Computed values

Ga2CaP2 (P6_3/mmc, no. 194) | hybrid DFT (HSE06) | theoretical minimum direct band gap 1.55 eV | density 3.80 g/cm3 | E_hull (compound itself excluded from the hull) -32 meV/atom; vs experiment: density = 3.853 g/cm³ (hexagonal, single crystal, 200 K, X-ray density)
K2MnB2O6 (R-3m, no. 166) | hybrid DFT (HSE06) | theoretical minimum direct band gap 2.47 eV
Hf5Sn2Te4S8 (C2/m) | hybrid DFT (HSE06) | theoretical minimum direct band gap 0.99 eV
CsGeIBr2 (P4mm, no. 99) | r2SCAN+rVV10 | theoretical minimum direct band gap 0.55 eV
Ti2HfN3Cl3 (Aea2, no. 41) | hybrid DFT (HSE06) | theoretical minimum direct band gap 1.87 eV
rosiaite-type CaSb2O6 | hybrid DFT (HSE06) | theoretical minimum direct band gap 5.10 eV
Ta2LuRb2CsO8 (P-3m1, no. 164) | hybrid DFT (HSE06) | theoretical minimum direct band gap 6.03 eV
RbK3Pt2C4 (P-3m1) | hybrid DFT (HSE06) | theoretical minimum direct band gap 1.60 eV
TiThSiO6 (Cm, no. 8) | hybrid DFT (HSE06) | theoretical minimum direct band gap 4.99 eV
CuKO (I4/mmm, no. 139) | hybrid DFT (HSE06) | theoretical minimum direct band gap 2.95 eV
Na2Ca3Sb4 (P21) | hybrid DFT (HSE06) | theoretical minimum direct band gap 1.09 eV
ScAuF4 (Imma, no. 74) | hybrid DFT (HSE06) | theoretical minimum direct band gap 2.58 eV
CoBa2O4 (P2_1/c, no. 14) | PBE0 | theoretical minimum direct band gap 3.90 eV | density 5.54 g/cm3
MnCaPH (P4/nmm, no. 129) | r2SCAN+rVV10 | theoretical minimum direct band gap 0.86 eV
K2RhF6 (P-3m1) | DFT (r2SCAN) | theoretical minimum direct band gap 0.54 eV
Ra2PaSbO6 (R-3) | hybrid DFT (HSE06) | theoretical minimum direct band gap 3.22 eV